MgV2O4 [I41/a], V 2p core level, reference: vanadium, in space group 229 by r2SCAN => binding energy from the valence band top 512.25 eV, screening part of the shift -0.25 eV
CuMoO$_4$-III [P$\bar{1}$], Cu 2p core level, reference: copper, in space group 225 by r2SCAN (remark: Divalent Cu's line probably comes out about 2 eV too low, so even the shift's sign may be wrong) => binding energy from the valence band top 930.74 eV, binding energy shift -1.96 eV, screening part of the shift -1.27 eV
CuO [P42/mmc], Cu 2p core level, reference: copper, in space group 225 by r2SCAN (remark: Divalent Cu's line probably comes out about 2 eV too low, so even the shift's sign may be wrong) => binding energy from the valence band top 931.52 eV, binding energy shift -1.18 eV, screening part of the shift -1.50 eV
La$_2$Cu$_2$O$_5$ [Pbam], Cu 2p core level, reference: copper, in space group 225 by r2SCAN (remark: Divalent Cu's line probably comes out about 2 eV too low, so even the shift's sign may be wrong) => binding energy from the valence band top 931.50 eV, binding energy shift -1.20 eV, screening part of the shift -0.98 eV
spinel Cu$_2$GeO$_4$ [I4$_1$/amd], Cu 2p core level, reference: copper, in space group 225 by r2SCAN (remark: Divalent Cu's line probably comes out about 2 eV too low, so even the shift's sign may be wrong) => binding energy from the valence band top 930.95 eV, binding energy shift -1.75 eV, initial state part of the shift -0.69 eV, screening part of the shift -1.06 eV
GdTaO4 [P2/c], Gd 3d5/2 core level by HSE06 => binding energy from the valence band top 1179.47 eV